First-principles data

Am4Pd3Au (Pmm2) | r2SCAN | number of electrons in occupied 6d states per Am atom: 1.7 | DOS-weighted average of E − E_F over occupied Am 6d states: -2.42 eV | number of electrons in occupied 5f states per Am atom: 6.7 | DOS-weighted average of E − E_F over occupied Am 5f states: -0.49 eV | number of electrons in occupied 4d states per Pd atom: 9.3 | DOS-weighted average of E − E_F over occupied Pd 4d states: -3.10 eV
Rb2AgBaCl5 (Cmc21, #36) | r2SCAN+rVV10 | computed direct gap E_g^dir: 3.55 eV
Na5AgSi2S7 (C2/c, #15) | r2SCAN | E_f: -1.12 eV atom⁻¹
CsCaAs (P4/nmm, #129) | HSE06 | computed direct gap E_g^dir: 2.52 eV | computed band gap including spin-orbit coupling: 2.27 eV
SrAg8Te6 (R-3, #148) | r2SCAN+rVV10 | E_f: -0.27 eV atom⁻¹
Pr3Pt4 (R-3) | r2SCAN | Bader partial charge averaged over Pr sites: 1.64 e | Bader partial charge averaged over Pt sites: -1.23 e
Nb14MoSn (P4/mmm, #123) | r2SCAN | Bader partial charge averaged over Nb sites: 0.11 e | Bader partial charge averaged over Mo sites: -0.64 e | Bader partial charge averaged over Sn sites: -0.96 e
TiNb5Mn6 (Immm, #71) | r2SCAN | resistivity–mean free path product along the worst axis: 16.0 ×10⁻¹⁶ Ω m²